| Crystal | Space group | Functional | Result |
|---|---|---|---|
| orthorhombic Li2ZnAl2S5 | Pna2_1 | DFT (r2SCAN) | density 2.46 g/cm3; energy relative to the most stable decomposition products 25 meV per atom; cohesion energy 4.01 eV atom⁻¹ |
| V2TeO6 | C2/c | r²SCAN+rVV10 | site magnetic moment (max.) 0.74 Bohr magnetons; saturation magnetization 0.22 T; lowest energy among non-FM spin configurations, referenced to FM 1.9 meV per magnetic atom |